Calculated properties

Formula & Symmetry & Method & Remark & Result & experimental value \\
\hline
Zr3O2 & R-3c, No. 167 & r2SCAN, with faces that a learned potential relaxed and DFT didn't & - & energy of formation of a 5 nm nanocrystal based on surface slabs optimised with an ML potential instead of DFT -2.073 eV/atom & - \\
SbSi3Te6 & P21/m, No. 11 & r2SCAN+rVV10 & - & formation energy per atom 0.1 eV/atom & - \\
β-Dy2B4O9 & - & r²SCAN & 4f moments left out & magnetic moment per atom 0.0 Bohr magnetons per atom & - \\
(021)-oriented PtFe5 surface & Cmmm, No. 65 & r²SCAN & - & E_surf 2.4 J m⁻² & - \\
(0001)-oriented 1T-TiSe2 surface & - & RPBE & - & hydrogen adsorption energy calculated with the RPBE functional 0.83 eV & - \\
(10-17)-oriented LaRbO2 surface & R-3m, No. 166 & r²SCAN & - & E_surf 0.5 J m⁻² & - \\
CdIn2S4 & Fd-3m & r2SCAN+rVV10, averaged at 300 K & - & mean hole effective mass m_h* 1.44 m₀ & hole mass 0.3 m_e \\
BaAg2GeS4 & I222 & r²SCAN & - & magnetic moment per atom 0.0 Bohr magnetons per atom & - \\
In3Hg3Sc2 & Pmmm, No. 47 & r2SCAN+rVV10 & - & B_0 77 GPa & - \\
Cd2ZnS3 & Imm2 & r²SCAN & - & V/N 23 A^3/atom & - \\
Fe4CoZnO8 & F-43m, No. 216 & a search for hops corrected in HSE06 (with a learned potential, which alone relaxed some or all structures) & here with no correction for the supercell's size & O vacancy migration barrier along the lowest-energy path (HSE06) 1.23 eV & - \\
Nb3Ta2O12 & Pbcn, No. 60 & r²SCAN & the magnetic order is undecided & maximum magnetic moment on an individual atom 0.08 μB; magnetization 0.03 T; magnitude of the spin polarization at the Fermi level 47 %; energy gain of the FM state over the most stable alternative spin configuration 1 meV per magnetic atom & - \\